Simulation summary

| compound | case | functional | remark | result |
|---|---|---|---|---|
| clean Ru(0001) | bis(cyclopentadienyl)nickel adsorbed on a full inhibitor layer of aniline (bound by aniline → C6H6N* + ½ H2; 1.9 per nm²), 1.57 nm² cell | optB88-vdW//r2SCAN+rVV10 | not checked against measurements | molecular adsorption energy (negative if bound) -0.95 eV |
| amorphous SiO₂ at 4.1 OH·nm⁻² bearing the O-MoH(C₅H₅)₂* species left when Cp2MoH2 reacts with O-H* and gives off H₂ | reaction MoH(C5H5)2* + H2 → MoH2(C5H5)2* + H* (with that H on an atom that held the fragment, and then MoC10H12 leaves to the gas), 1.45 nm² cell | ωB97M-V//r2SCAN+rVV10 | not checked against measurements; one patch of a glass that a learned potential made; the precursor's own reaction is doubtful; the slab has a lower form | reaction energy (from the separated reactants to the adsorbed products) -0.30 eV; reaction energy (from the separated reactants to the separated products) 0.92 eV; desorption energy of the gaseous product 1.21 eV |
| clean W(110) | H2O adsorbed on a full inhibitor layer of N,N-dimethylaniline (bound by PhNMe2 → C8H10N* + ½ H2; 2.0 per nm²), 1.48 nm² cell, gas at 10 Pa | transition-state theory on rev-vdW-DF2//r2SCAN+rVV10 | r2SCAN+rVV10 missed its lab check on layers' densities and losses | log10 of the equilibrium fractional coverage by the intact molecule, ignoring reactions (250 °C) -7.8 |
| a-HfO₂ slab with 6.7 surface OH per nm² | reaction [C4H9S]* + Y(MeCp)3 → MeCp* + [C4H9S]Y(MeCp)2 (Y(MeCp)3 = tris(methylcyclopentadienyl)yttrium) at a full inhibitor layer of butanethiol (bound by BuSH + OH* → C4H9S* + H2O; 3.3 per nm²), 1.19 nm² cell, gas at 10 Pa | transition-state theory on r2SCAN+rVV10 | not checked against measurements; in the adsorbed product the ligand only bridges to the surface; one patch of a glass that a learned potential made; with estimated vibrations | Arrhenius activation energy of desorption of the gaseous product (250 °C) 1.51 eV; log10 of the prefactor of desorption of the gaseous product in s⁻¹ (250 °C) 21.3; log10 of the rate constant of desorption of the gaseous product in s⁻¹ (250 °C) 6.8 |
| Si(100)-(2×1), with one H on each dimer atom, carrying the product of MoOCl4 → MoOCl3* + Cl* (opening one of the surface's Si-Si bonds) | reaction MoCl3(μ-O)* + H2 → MoHCl2(μ-O)* + HCl, 1.18 nm² cell, gas at 10 Pa | transition-state theory on HSE06-D3(BJ)//r2SCAN+rVV10 | not checked against measurements; a lower path may exist; the precursor's own reaction is doubtful | Arrhenius activation energy of the reaction from the adsorbed state (250 °C) 1.00 eV; log10 of the rate constant of the reaction from the adsorbed state in s⁻¹ (250 °C) 0.3; log10 of the reaction probability per collision (250 °C) -12.4 |
| Si₀.₅Ge₀.₅(100) with OH on the Si end and H on the Ge end of each dimer, placed on alternate sides of the row | reaction Ge-H* + MoOCl4 → Ge-(MoOCl4·H)*, 1.22 nm² cell | optB88-vdW//r2SCAN+rVV10 | not checked against measurements; one random arrangement of the alloy | reaction energy (from the separated reactants to the adsorbed products) -0.76 eV |
| clean Cu(111) | HfCl4 adsorbed on a full inhibitor layer of pyridine (bound by pyridine → C5H4N* + ½ H2; 4.7 per nm²), less one molecule per cell,, 1.48 nm² cell | transition-state theory on rev-vdW-DF2//r2SCAN+rVV10 | not checked against measurements; it binds more strongly between the inhibitors; rates may be too high at low temperature; with estimated vibrations | log10 of the rate constant of molecular desorption in s⁻¹ (150 °C) 10.4; log10 of the rate constant of molecular desorption in s⁻¹ (250 °C) 11.6; log10 of the rate constant of molecular desorption in s⁻¹ (350 °C) 12.4 |
| pristine TiN(100) | reaction TiI4 → TiI3* + I* at a full inhibitor layer of butanethiol (bound by BuSH → C4H9S* + ½ H2; 5.6 per nm²), 1.78 nm² cell, gas at 10 Pa | transition-state theory on rev-vdW-DF2//r2SCAN+rVV10 | not checked against measurements; from a constrained structure, not a true saddle; its electronic state is in doubt; the final products' energy is unknown; the inhibitors move aside, over an unknown barrier; the reference layer relaxed to a lower form; with estimated vibrations | log10 of the net rate per site in s⁻¹, ignoring competing reactions (250 °C) -34.6; log10 of the net rate per site in s⁻¹, ignoring competing reactions (400 °C) -27.2; log10 of the net rate per site in s⁻¹, ignoring competing reactions (550 °C) -22.5 |
| a-Al₂O₃ slab with 7.2 surface OH per nm² | reaction MoCl5 → MoCl4* + Cl* at a full inhibitor layer of (dimethylamino)dimethyl(3,3,3-trifluoropropyl)silane (bound by SiMe2(C2H4CF3)(NMe2) + H* → SiC5H10F3* + C2H7N; 1.8 per nm²), 1.11 nm² cell, gas at 10 Pa | transition-state theory on rev-vdW-DF2//r2SCAN+rVV10 | not checked against measurements; an unconfirmed saddle; one patch of a glass that a learned potential made; other bonds change too; the slab has a lower form; with estimated vibrations | Arrhenius activation energy of the reaction from the adsorbed state (400 °C) 0.93 eV; log10 of the rate constant of the reaction from the adsorbed state in s⁻¹ (400 °C) 6.3; log10 of the forward rate per site in s⁻¹, ignoring the reverse reaction (400 °C) -5.3 |